DFT results

crystal & symmetry & case & theory & result \\
\hline
CaCr2O6 & C2/m & - & PBEsol+DMFT & largest lasting moment of a d shell in the paramagnet 0.975 μB; largest instantaneous moment of a d shell 1.800 μB \\
MoCo5Pt6 (001) & Immm & t_film = 5.7 Å & PBEsol+DMFT & largest lasting moment of a d shell in the paramagnet 1.707 μB; largest instantaneous moment of a d shell 1.919 μB \\
Ni8Ge & I4/mmm & - & PBEsol+DMFT & largest lasting moment of a d shell in the paramagnet 0.222 μB; largest instantaneous moment of a d shell 1.028 μB \\
C40 titanium disilicide & - & - & PBEsol+DMFT & largest lasting moment of a d shell in the paramagnet 0.068 μB; largest instantaneous moment of a d shell 1.636 μB; mass enhancement of the quasiparticles 1.096 \\
Co2B (dicobalt boride) & I4/mcm & antimony atom occupying a cobalt lattice site, 1 of 16 replaced & PBEsol+DMFT & largest lasting moment of a d shell in the paramagnet 0.556 μB; largest instantaneous moment of a d shell 1.526 μB \\
Cu4O3 & I4_1/amd & - & PBEsol+DMFT & largest lasting moment of a d shell in the paramagnet 0.836 μB; largest instantaneous moment of a d shell 0.943 μB \\
Ba2AgCuO4 & P4/mmm & - & PBEsol+DMFT & largest lasting moment of a d shell in the paramagnet 0.013 μB; largest instantaneous moment of a d shell 0.364 μB; mass enhancement of the quasiparticles 1.003 \\
K2PtCl6-type K2RuBr6 & - & - & PBEsol+DMFT & largest lasting moment of a d shell in the paramagnet 1.751 μB; largest instantaneous moment of a d shell 2.147 μB \\